DFT results

1. isolated neutral Ge–Sb atom pair, lowest-lying state found, classical elastic scattering, repulsive part of the interaction, vs. relative kinetic energy: scalar-relativistic ωB97M-V (remark: not checked against measurements) diffusion cross-section Q⁽¹⁾ at E = 100 eV 4.61 Å², diffusion cross-section Q⁽¹⁾ at E = 300 eV 2.95 Å², diffusion cross-section Q⁽¹⁾ at E = 1000 eV 1.66 Å², diffusion cross-section Q⁽¹⁾ at E = 3000 eV 0.867 Å²
2. NbP (space group I41md): PBEsol on rescaled r2SCAN geometries (remark: not checked against measurements) ballistic conductance per cross-sectional area of the bulk crystal for [100] transport at 300 K 0.0645 ×10¹⁵ S/m²
3. the gas-phase reaction cyclo[CH(SiH3)CHCHCHCH] → CpH + SiH2: PBE0-D3(BJ) (remark: the same calculation in ωB97M-V missed its lab check on main-group barriers) activation enthalpy at 298 K (one step) 268.8 kJ mol⁻¹, entropy of activation at 298 K and 1 bar for a single step 17 J/(mol K)
4. alpha-quartz SiO2 (space group P3221), Zn on Si's site, charge -1, spin 1/2, about C2 symmetry, nucleus: Si with 4 O at 1.58 to 1.63 Å, 1.58 Å from the atom with the most spin, mean of 2 alike: HSE06 hybrid DFT (remark: the isotropic part lacks core polarization) smallest-magnitude principal value of the ²⁹Si hyperfine tensor 9.57 MHz, ²⁹Si principal hyperfine coupling constant (intermediate in magnitude) 11.6 MHz, ²⁹Si A-tensor eigenvalue of greatest magnitude 11.8 MHz
5. SiH₃SiH* → SiH₃* + SiH* on the Si-terminated TiSi(210) surface (b < c < a): harmonic transition-state theory on r2SCAN+rVV10//rev-vdW-DF2 (remark: the same calculation in rev-vdW-DF2 missed its lab check on barriers) 200 °C forward rate constant, log10(k/s⁻¹) 8.0, 300 °C forward rate constant, log10(k/s⁻¹) 8.9, 400 °C forward rate constant, log10(k/s⁻¹) 9.4, log10 k_b (s⁻¹ per site, unit coverages) at 300 °C 10.5
6. the aqueous cleavage of the Si-N bond of Si(NHSiH3)(OSiH3)(OH)-NHSiH3 (a cluster model of silicon oxynitride) by F⁻, 3 further explicit waters, etchant at 1 mol/L, an alternative to the lowest path found, associative path: ωB97M-V/SMD//B3LYP-D4 (remark: this method missed its lab check; ωB97M-V's Si-N barriers are far below those from measured etch rates) ΔG‡ at 25 °C (maximum rise in G from the reactants or any prior minimum) 70.0 kJ mol⁻¹
7. anatase TiO₂ co-doped with 1 Mg substituting for Ti and 2 interstitial H per 16 formula units, lowest-energy configuration found, relaxed to zero stress, space group P1, parent anatase axes with a ≤ b, single domain at 0 K and constant strain: DFT (PBEsol) (remark: the same calculation in r2SCAN+rVV10 missed its lab check) average static dielectric constant 50.2, zero-frequency relative permittivity along a 59.8, static permittivity ε_b 64.8, static relative permittivity along the c axis 26.1
8. bare Mo(110), reaction C6H5* + H2 → C6H6 + H* at a full inhibitor layer of benzenethiol (bound by PhSH → C6H5* + S* + ½ H2; 2.0 per nm²), 1.54 nm² cell: optB88-vdW//r2SCAN+rVV10 (remark: r2SCAN+rVV10 missed its lab check on layers' densities and losses; a lower path may exist; the saddle may be that of another motion) activation energy from the adsorbed state 0.29 eV, transition-state energy relative to the separated reactants 0.20 eV, largest barrier from any local minimum along the path 0.76 eV